Computed values

With r2SCAN + a Boltzmann size-effect model, we obtain for LuAlSi (Cmcm) ((111) top surface, current along [1-10], single crystal with fully diffuse surfaces) (remark: not checked against measurements; its bulk resistivity comes from a calculation that missed its lab check) a resistivity of a 5 nm wide square wire at 295 K of 85.5 μΩ·cm, a resistivity of a 10 nm wide square wire at 295 K of 54.1 μΩ·cm and a resistivity of a 20 nm wide square wire at 295 K of 38.4 μΩ·cm. With r2SCAN + a Boltzmann size-effect model, we obtain for Ni3Sn4 (C2/m) ((011) top surface, current along [01-1], single crystal with fully diffuse surfaces) (remark: not checked against measurements; its bulk resistivity comes from a calculation that missed its lab check) a resistivity of a 5 nm wide square wire at 295 K of 41.8 μΩ·cm, a resistivity of a 10 nm wide square wire at 295 K of 26.5 μΩ·cm and a resistivity of a 20 nm wide square wire at 295 K of 18.9 μΩ·cm. Calculations on TiRuP (P-62m) ((11-20) top surface, current along [0001], single crystal with fully diffuse surfaces) with RPBE + a Boltzmann size-effect model (remark: not checked against measurements; its bulk resistivity comes from a calculation that missed its lab check; the phonons aren't converged; the lattice has imaginary phonons at 295 K in one or more functionals; the mean free path is too short for Boltzmann transport to be reliable) yield a resistivity of a 5 nm wide square wire at 295 K of 206 μΩ·cm, a resistivity of a 10 nm wide square wire at 295 K of 202 μΩ·cm and a resistivity of a 20 nm wide square wire at 295 K of 200 μΩ·cm. With r2SCAN + a Boltzmann size-effect model, we obtain for HfAu3 (Pmmn) ((111) top surface, current along [10-1], single crystal with fully diffuse surfaces, with the a axis shorter than b) (remark: not checked against measurements; its bulk resistivity comes from a calculation that missed its lab check) a resistivity of a 5 nm wide square wire at 295 K of 74.8 μΩ·cm, a resistivity of a 10 nm wide square wire at 295 K of 50.4 μΩ·cm and a resistivity of a 20 nm wide square wire at 295 K of 38.6 μΩ·cm. Calculations on Ta3B4 (Immm) ((101) top surface, current along [010], single crystal with fully diffuse surfaces) with r2SCAN + a Boltzmann size-effect model (remark: not checked against measurements; its bulk resistivity comes from a calculation that missed its lab check) yield a resistivity of a 5 nm wide square wire at 295 K of 35.8 μΩ·cm, a resistivity of a 10 nm wide square wire at 295 K of 22.7 μΩ·cm and a resistivity of a 20 nm wide square wire at 295 K of 16.0 μΩ·cm.